First-principles data

LiW6CCl18 (space group P1, No. 1) / r2SCAN+U shifted to the HSE06 gap / zero-frequency electronic refractive index: 2.33 / electronic dielectric constant: 5.44 / refractive index at 589 nm: 2.36 / birefringence in the long-wavelength limit: 0.123 / birefringence at 589 nm: 0.120 / absorption threshold for vertical transitions at α = 1 μm⁻¹: 1.08 eV
PbYCuS3 (space group Pnma, No. 62) / r2SCAN shifted to the HSE06 gap + SOC / zero-frequency electronic refractive index: 2.92 / electronic dielectric constant: 8.52 / refractive index at 589 nm: 3.35 / birefringence in the long-wavelength limit: 0.104 / birefringence at 589 nm: 0.171 / absorption threshold for vertical transitions at α = 1 μm⁻¹: 2.34 eV
BaB2O4 (space group Imma) / r2SCAN shifted to the HSE06 gap / zero-frequency electronic refractive index: 1.72 / electronic dielectric constant: 2.94 / refractive index at 589 nm: 1.73 / birefringence in the long-wavelength limit: 0.019 / birefringence at 589 nm: 0.019 / V-number: 81 [experimental value: BaB2O4 (R3c): refractive index 1.67 (single crystal); BaB2O4 (β, R3c): size of the birefringence 0.11 (single crystal, approximate)]
HgCd2O2Cl2 (space group C2/m, No. 12) / r2SCAN shifted to the HSE06 gap / zero-frequency electronic refractive index: 1.98 / electronic dielectric constant: 3.94 / refractive index at 589 nm: 2.04 / birefringence in the long-wavelength limit: 0.133 / birefringence at 589 nm: 0.147 / V-number: 23
Cs2RbInF6 (space group Fm-3m, No. 225) / r2SCAN shifted to the HSE06 gap / zero-frequency electronic refractive index: 1.47 / electronic dielectric constant: 2.17 / refractive index at 589 nm: 1.48 / V-number: 85 / absorption threshold for vertical transitions at α = 1 μm⁻¹: 8.12 eV / computed onset–gap separation (E_onset − E_gap): 0.57 eV
C6H7BrClN (space group P-1) / r2SCAN+rVV10 shifted to the HSE06 gap / zero-frequency electronic refractive index: 1.79 / electronic dielectric constant: 3.22 / refractive index at 589 nm: 1.84 / birefringence in the long-wavelength limit: 0.334 / birefringence at 589 nm: 0.373 / V-number: 26
Po2Se (space group P63mc, No. 186) / r2SCAN+rVV10 shifted to the HSE06 gap / zero-frequency electronic refractive index: 5.55 / electronic dielectric constant: 30.9 / refractive index at 589 nm: 6.73 / birefringence in the long-wavelength limit: 0.036 / birefringence at 589 nm: 0.090 / absorption threshold for vertical transitions at α = 1 μm⁻¹: 1.00 eV
NaPH (space group P1, No. 1) / r2SCAN shifted to the HSE06 gap / zero-frequency electronic refractive index: 2.01 / electronic dielectric constant: 4.02 / refractive index at 589 nm: 2.13 / birefringence in the long-wavelength limit: 0.245 / birefringence at 589 nm: 0.308 / V-number: 10
CsPdHCl6 (space group P-1, No. 2) / r2SCAN+rVV10 shifted to the HSE06 gap / zero-frequency electronic refractive index: 2.15 / electronic dielectric constant: 4.62 / refractive index at 589 nm: 2.47 / birefringence in the long-wavelength limit: 0.191 / birefringence at 589 nm: 0.409 / absorption threshold for vertical transitions at α = 1 μm⁻¹: 2.32 eV
AgCrZrS4 (space group P2/m, No. 10) / r2SCAN shifted to the HSE06 gap / zero-frequency electronic refractive index: 3.04 / electronic dielectric constant: 9.22 / refractive index at 589 nm: 3.68 / birefringence in the long-wavelength limit: 0.271 / birefringence at 589 nm: 0.301 / absorption threshold for vertical transitions at α = 1 μm⁻¹: 1.41 eV
Rb2TlAcF8 (space group P2/m, No. 10) / r2SCAN shifted to the HSE06 gap / zero-frequency electronic refractive index: 1.53 / electronic dielectric constant: 2.35 / refractive index at 589 nm: 1.55 / birefringence in the long-wavelength limit: 0.042 / birefringence at 589 nm: 0.045 / V-number: 54
Li3SbO4 (space group P2/c, No. 13) / r2SCAN shifted to the HSE06 gap / zero-frequency electronic refractive index: 1.79 / electronic dielectric constant: 3.20 / refractive index at 589 nm: 1.81 / birefringence in the long-wavelength limit: 0.037 / birefringence at 589 nm: 0.039 / V-number: 48